formula  space group  functional  weak ferromagnetic magnetization μ_0M [mT]
Hf1 Mn1 O3  R3c  r²SCAN+U  2.8
manganese(II) tellurite  Pnma  r²SCAN+U  10.4
Sr3Ca5Mn8O24  Pmc21  DFT (r2SCAN)  12.9